Calculated properties

Within r²SCAN, cubic MgRh2Sn [Fm-3m, cubic] is found to have a spectral position of the reflectivity minimum of 650 nm and a reflectance at the dip of 47 %.
Within r²SCAN, Ca2AgGa [Fm-3m] is found to have a spectral position of the reflectivity minimum of 580 nm and a reflectance at the dip of 36 %.
Within r²SCAN, hexagonal SrMgRh [P-62m, hexagonal] is found to have a spectral position of the reflectivity minimum of 540 nm and a reflectance at the dip of 52 %.
Within r²SCAN, Ba3Rh4Zn4 [I-43m] is found to have a spectral position of the reflectivity minimum of 580 nm and a reflectance at the dip of 52 %.
Within r²SCAN, orthorhombic SmCoGe2 [Cmcm, orthorhombic] is found to have a spectral position of the reflectivity minimum of 570 nm and a reflectance at the dip of 39 %.
rhombohedral Pt6Ga8Al [R-3, rhombohedral] was studied in r²SCAN, where its spectral position of the reflectivity minimum equals 670 nm and its reflectance at the dip equals 45 %.
Within r2SCAN+rVV10, orthorhombic K2InTe2 [Cmc21, orthorhombic] is found to have a spectral position of the reflectivity minimum of 710 nm and a reflectance at the dip of 21 %.
Within r²SCAN, tetragonal Sc5Ni2Si [I4/mcm, tetragonal] is found to have a spectral position of the reflectivity minimum of 480 nm and a reflectance at the dip of 45 %.
Within r²SCAN, cubic CaYCu2 [Fm-3m, cubic] is found to have a spectral position of the reflectivity minimum of 420 nm and a reflectance at the dip of 29 %.
HoNiSb2 [P4/nmm] was studied in r²SCAN, where its spectral position of the reflectivity minimum equals 560 nm and its reflectance at the dip equals 40 %.
Within r²SCAN, tetragonal Sc5Cu2Sb [I4/mcm, tetragonal] is found to have a spectral position of the reflectivity minimum of 440 nm and a reflectance at the dip of 32 %.
Within r²SCAN, cubic ScNiRuAl [F-43m, cubic] is found to have a spectral position of the reflectivity minimum of 500 nm and a reflectance at the dip of 40 %.
monoclinic La3AuAl3 [C2/m, monoclinic] was studied in r²SCAN, where its spectral position of the reflectivity minimum equals 740 nm and its reflectance at the dip equals 54 %.
Within r²SCAN, hexagonal InNbS2 [P-6m2, hexagonal] is found to have a spectral position of the reflectivity minimum of 620 nm and a reflectance at the dip of 36 %.
Within r2SCAN+rVV10, rhombohedral Y8SbTe4Se3 [R-3m, rhombohedral] is found to have a spectral position of the reflectivity minimum of 460 nm and a reflectance at the dip of 19 %.
orthorhombic LaYPdCu [Amm2, orthorhombic] was studied in r²SCAN, where its spectral position of the reflectivity minimum equals 390 nm and its reflectance at the dip equals 39 %.
Within r²SCAN, cubic PrAu2In [Fm-3m, cubic] is found to have a spectral position of the reflectivity minimum of 400 nm and a reflectance at the dip of 41 %.
Within r²SCAN, orthorhombic AgAu5Zn6 [Cmmm, orthorhombic] is found to have a spectral position of the reflectivity minimum of 410 nm and a reflectance at the dip of 64 %.
Within r²SCAN, Sc5Rh4Ag [P4/mmm] is found to have a spectral position of the reflectivity minimum of 420 nm and a reflectance at the dip of 29 %.
Within r²SCAN, hexagonal Y3Mg3Pd2Pt [P-62m, hexagonal] is found to have a spectral position of the reflectivity minimum of 400 nm and a reflectance at the dip of 38 %.
Y2ZrTe4 [C2/m] was studied in r2SCAN+rVV10, where its spectral position of the reflectivity minimum equals 540 nm and its reflectance at the dip equals 30 %.
Within r²SCAN, cubic Y4MgAl12 [Im-3m, cubic] is found to have a spectral position of the reflectivity minimum of 610 nm and a reflectance at the dip of 63 %.
cubic AgSe2 [Pa-3, cubic] was studied in r²SCAN, where its spectral position of the reflectivity minimum equals 670 nm and its reflectance at the dip equals 10 %.
orthorhombic Ca3Pd4Sb4 [Immm, orthorhombic] was studied in r²SCAN, where its spectral position of the reflectivity minimum equals 530 nm and its reflectance at the dip equals 33 %.